First-principles data

formula & system & method & remark & result \\
\hline
V_As defect in the vicinity of the interface between HfO2 and the In-terminated (001) surface of InAs & at 8.1 Å into InAs off interface 1, the cation-terminated InAs (001) upper face bordering HfO2, with bonds to 4 In & DFT-HSE06 & one site in one model; this method missed its lab check & isotropic 115In hyperfine parameter at the most spin-polarized atom in charge state +2 1632.8 MHz \\
defect complex of C_O and H near the interface of amorphous Al2O3 on amorphous InGaZnO4 & 3.5 Å deep in a-InGaZnO4, measured from interface 2 & DFT-HSE06 & one site in one model; this method missed its lab check & isotropic 115In hyperfine parameter at the most spin-polarized atom in charge state +4 3100.6 MHz \\